Calculated properties

| Crystal | Case | Functional | Remark | Zero phonon line (electron capture at charge +2) [eV] | Relaxation energy (electron capture at charge +2) [eV] | Mean phonon energy (electron capture at charge +2) [meV] | Lower bound on the Huang Rhys factor (electron capture at charge +2) | Classical barrier to nonradiative capture (electron capture at charge +2) [eV] | Emission peak if radiative (electron capture at charge +2) [eV] |
|---|---|---|---|---|---|---|---|---|---|
| alpha-CaF2 | Ru_i center | HSE | a lower state may be missing; this method missed its lab check on levels | 5.25 | 2.34 | 54 | 43.0 | 0.90 | 2.91 |